Computed values

a-InGaZnO$_4$ model prepared by cooling at 3 K/ps, O atom (of those within 4 Å) whose 1s level changes most at an O vacancy (charge +2) / r2SCAN with a full core hole (remark: such values missed their lab check; a learned potential made the glass; some sites aren't minima in HSE06; some sites include a lasting rearrangement of the glass) / average shift in the center of gravity of the O K-edge absorption spectrum relative to the same atom without the defect (38 sites): -0.09 eV / shift in the centre of gravity of the O K-edge absorption with respect to the same atom in the absence of the defect, minimum across 38 sites: -0.52 eV / O K-edge absorption centroid shift relative to the same atom without the defect, maximum over 38 sites: 0.24 eV / 1σ scatter of the O K-edge XAS center-of-gravity shift over 38 sites: 0.19 eV / shift in the centre of gravity of the O K-edge absorption with respect to the same atom in the absence of the defect, mean across the 4 sites with 2 In and 2 Ga bonded neighbours: 0.03 eV / site-matched ΔE$_c$ of the O K edge relative to the pristine host, averaged over 5 sites bonded to 2 In, 1 Ga and 1 Zn: -0.15 eV